DFT results

We ran r2SCAN+rVV10 on C3H14Cl5N (#9) and found that its second-order elastic constant C46 is 0.8 GPa.
When Au2ZrGa (#225) is calculated with r²SCAN, the formation energy is -0.46 eV/atom.
We ran r²SCAN on Sc2Pt2Ga3Si (#8) and found that its V/N is 16.5 Å³ per atom.
When Ca2AgNpO6 (#12) is calculated with r²SCAN, the hole eff. mass (c direction) is 1.6 m_0, the hole effective mass along the b axis is 2.6 m_0 and the hole effective mass perpendicular to the bc plane is 48 m_0.